Calculated properties

| Formula | Space group | Case | Method | Remark | Result |
|---|---|---|---|---|---|
| VNiP | P-62m | As substituting for P (3-fold site), 1 in 9 | HSE06 | doubtful: the cell isn't fully relaxed | density of states N(E) averaged over approximately EF ± 0.4 eV 0.403 states/eV per atom |
| Hf2Zr3Sb3 | P63/mcm | Ta substituting for Hf, 1 in 8 | PBEsol | - | substitutional energy 0.82 eV |
| GeK₂MgSe₄ | - | (100) slab, slab thickness of about 12 Å, indexed in the ordered cell, Se atoms nearest the surface replaced with Te | r2SCAN | - | electron affinity 3.98 eV |
| FeH₃Na (112̄0) | P6₃/mmc, no. 194 | 5.0 Å thick film | PBEsol | - | magnetic moment 0.35 μB/atom |
| Ag₄Bi₃Ca₄Sb | Pm, no. 6 | - | PBEsol | - | ΔH_mix relative to CaAgSb (Pnma) and CaAgBi (Pnma) 1.573 meV atom⁻¹ |
| Nb₅Se₂ | I4/mmm, no. 139 | Ta_Nb (8-fold site), 1 out of 25 | r²SCAN+D3(BJ)-ATM | - | density of states N(E) averaged over approximately EF ± 0.4 eV 0.684 states/eV per atom |
| AlInS₃ | - | P_S (site 1 of 3) in a sheet, 1 out of 24 | LDA | doubtful | ionization potential (IP) 6.48 eV |
| Ba2OHI | C2/m | (100) surface, 18.2 Å film | LDA | doubtful: it includes the strain energy of another functional's geometry | E_surf 0.39 J/m^2 |
| Cr₂Si₃Ti₃ | P6₃/mcm, no. 193 | - | vdW-DF-C09 | - | density of states N(E) averaged over approximately EF ± 0.4 eV 0.776 states/eV per atom |
| F₆MnSr | R3̄m, no. 166 | - | PBEsol+U | - | calculated bandgap 2.75 eV |
| Ag₂Cr₂S₆Si (010) | C2/m, no. 12 | 15.4 Å thick film | HSE12 | not the ground state | ionization potential (IP) 6.09 eV |
| Au₂GdIn | Fm3̄m, no. 225 | - | HSE06 | - | density of states N(E) averaged over approximately EF ± 0.2 eV 0.332 states/eV per atom; spin polarization near the Fermi level -21.63 %; largest on-site spin moment 7.110 μ_B |
| Cr₅V₃ | Im3̄m, no. 229 | - | MACE-MPA-0 (machine-learned potential) | - | Poisson's ratio (Voigt–Reuss–Hill average) 0.320; polycrystalline P-wave velocity 7.325 km/s; S-wave velocity of the polycrystalline material 3.770 km/s; elastic Debye temperature θD 544.1 K |
| IrO₈W₃ | Immm, no. 71 | - | r2SCAN | - | average bond length from W to its 6 closest atoms 2.011 Å |
| CaGa₄O₇ | C2/c, no. 15 | In_Ga (site 2 of 2), 1 out of 8 | PBEsol | - | substitutional energy 1.45 eV |
| Au₃CsS₂ | P3̄m1, no. 164 | neutral Oᵢ, 36 atoms per supercell | r2SCAN | - | maximum change in position of a host atom 0.796 Å |